According to r2SCAN meta-GGA, ScPdCoGa in F-43m (remark: not the ground state) has a mean atomic volume of 14.8 Å³/atom.
At the HSE06 hybrid DFT level, ordered Sn₀.₅Ge₀.₅O₂ in I4̄m2, no. 119 (at 20 GPa) shows a computed electronic band gap of 4.09 eV.
According to r2SCAN meta-GGA, Ba₂AlNbO₆ in Fm3̄m, no. 225 (-2.4% uniaxial deformation along [111]) has a lattice constant a of 7.938 Å, a crystal density of 6.517 g cm⁻³, an average nearest-neighbour interatomic distance of 2.129 Å, a smallest first-neighbour distance of aluminum of 1.962 Å, a distance from Al to its farthest first-shell neighbor of 1.962 Å and an average strain perpendicular to the loading direction of 0.479 %.
According to DFT (PBEsol), Ag2LaZn3 in P6/mmm has a mean atomic volume of 18.6 Å³/atom.
At the HSEsol level, Y₂Co₂Cu in Immm, no. 71 (in the Y₂Ir₂Cu lattice) shows a net magnetization of 0.42 Bohr magnetons per atom.
At the DFT-LDA level, MgZn₃O₂S₂ in C2, no. 5 shows a harmonic average of the effective mass of holes over crystal directions of 0.489 mₑ and a Zn₂OS–Mg₂OS mixing energy (I4̄2d endmembers as reference) of -1.506 meV/atom.
According to HSE06 hybrid DFT, Li₂HgSnSeTe₃ in Cm, no. 8 (+0.8% uniaxial deformation along [010]) has a computed lowest direct bandgap of 1.228 eV, an energy relative to the unstrained structure of 0.274 meV/atom and a uniaxial stress σ (positive in tension) of 0.351 GPa.
At the optB88-vdW level, Ca₃ZnAl₃Ge₂ in P6̄2m, no. 189 shows a DOS within ~0.2 eV of E_F of 0.338 states/eV per atom.
At the DFT (PBEsol) level, ZrAgGe2 in P4/nmm (remark: doubtful) shows a DOS within ~0.2 eV of E_F of 0.443 states/eV per atom.
At the r2SCAN meta-GGA level, Ni8AgAu in P2/m shows a DOS within ~0.4 eV of E_F of 1.059 states/eV per atom, a DOS spin polarization near E_F of -71.31 %, a frequency of the highest optical mode at Γ in the computed cell of 297.9 cm⁻¹, a largest on-site spin moment of 0.825 Bohr magnetons and a Ni₄Ag–Ni₄Au mixing energy (R3̄m endmembers as reference) of -9.001 meV/atom.
According to r2SCAN meta-GGA, HgSe in R3m, no. 160 (in the CdSe lattice) has a softest optical mode frequency at q = 0 (negative if unstable) of 14.20 cm⁻¹.
At the r2SCAN meta-GGA level, CrAg₃Te₄ in P4̄3m, no. 215 shows a crystal density of 5.462 g cm⁻³, an average nearest-neighbour interatomic distance of 2.667 Å, a lattice constant a of 6.458 Å and a mean Te-site bond distance (CN = 4) of 2.713 Å.